Compound  Space group  Functional  Mixing enthalpy with respect to Pmmn KLi2As and Pmmn KLi2Sb [meV/atom]
K2Li4SbAs  Pmm2  PBE0-1/3  7.756